1. 4H-CSi, carbon-on-silicon antisite defect adjacent to a vacancy on the silicon sublattice (C_Si–V_Si), 4H polytype, charge -1, spin 3/2, on the hexagonal site of Si and the quasi-cubic site of Si, about Cs symmetry, nucleus: C with 4 C at 1.57 to 1.69 Å, part of the defect, 1.57 Å from the atom with the most spin: PBEsol on HSE06 geometries ¹³C isotropic hyperfine parameter a_iso -7.36 MHz, axial component b of the carbon-13 hyperfine tensor (A∥ = a + 2b) 0.32 MHz, N↑ − N↓ in the atom's Voronoi cell -0.001 electrons